SrRuPb₂O₆ (strontium ruthenium lead oxide) [R-3] was studied in HISS, where its density of states within about 0.2 eV of the Fermi level equals 0.168 states/eV per atom, its spin polarisation near the Fermi level equals 100 % and its largest spin moment on one atom equals 1.782 μB.
the Pt-Al compound Pt₂Al₃ [I4/mmm] was studied in DFT (LDA), where its density of states within about 0.2 eV of the Fermi level equals 0.254 states/eV per atom.